Calculated properties

Crystal & Case & Functional & Remark & Result \\
\hline
bare (110)-oriented tungsten surface & Nb atom (in Cl2Nb; bonded to 2 Cl, and to 4 W of the surface) of reacted NbCl5 (split into Cl2Nb (on W) and 3 × Cl (on W)), coverage 0.88 per nm² & r2SCAN ΔSCF on r2SCAN+rVV10 geometries & its lab check passed, but had no case like this; its calibration, in a metal, may not carry over; other products may be lower; less sure for a transition metal in a compound & Nb 3d5/2 core-level binding energy (CLBE, Fermi-level reference, aligned to one measured peak) 203.36 eV \\
am-HfO$_2$ with a surface OH concentration of 6.7 per nm² & Nb atom (bonded to 5 Cl, and to O of the surface) of intact adsorbed NbCl5, coverage 0.84 per nm² & r2SCAN ΔSCF on r2SCAN+rVV10 geometries & its lab check passed, but had no case like this; one small patch, and a learned potential made the glass; its calibration, in a metal, may not carry over; a bond of the surface opens; less sure, as electrons probably drifted into a level that the hole pulls down; less sure for a transition metal in a compound & BE(Nb 3d5/2) relative to E$_{vac}$ of the surface prior to adsorption (single-line experimental calibration) 212.03 eV \\